DFT results

1. RbFe₂F₇ [Ima2]: r2SCAN+U volume 14.6 Å³ per atom
2. Se2IBr2Cl [R3]: r2SCAN+D4 volume 33.9 Å³ per atom